First-principles data

Formula, Symmetry, Case, Functional, Remark, Highest Γ-point phonon frequency [cm⁻¹]
S3 Sn1 Sr1, C2/m, -, SevenNet-l3i5 (machine-learned potential), without LO-TO splitting, 342
S2 Se2 Sn1 Ti1, Pm, under 6 GPa, rVV10, without LO-TO splitting, 326
F6 Ga1 Sb1, R-3, in the SbAlF6 lattice, WC, without LO-TO splitting, 553
Au2 Ga1 Sr1, R-3m, -, PET-OMAD-S (machine-learned potential), without LO-TO splitting, 158
Ge2 S1 Se3, Cm, "biaxial ε∥ = -1.2%, (001) plane", rVV10, without LO-TO splitting, 377
Rb3YCl6, R-3, on the lattice of Rb3YBr6, HSE06, without LO-TO splitting, 238
Al2 Ga3 P2 Sb3, R3m, -, PET-OMAD-S (machine-learned potential), without LO-TO splitting, 365
Mo5 Sc1, C2/m, "biaxial ε∥ = +1.5%, (001) plane", r²SCAN, without LO-TO splitting, 287